First-principles data

[r2SCAN+rVV10] rearranged form of bare monoclinic HfO2(001), after replacing 11.4 O per nm² by S, in-plane supercell area: 1.05 nm2 (remark: a rebuilt layer, which a real surface needn't reach; from a provisional projection): mean S-Hf ICOHP (added S bonded to 3 Hf) = -3.95 eV, mean S-Hf bond order ICOBI (added S bonded to 3 Hf) = 0.68